DFT results

With hybrid DFT (HSE06), we obtain for ordered Ba0.5Sr0.5NiO3 (Fm-3m, no. 225) (remark: doubtful: the cell and its end members may not have kept one structure) an alloy formation enthalpy from the Pm-3m parent compounds SrNiO3 and BaNiO3 of 10.20 meV per atom.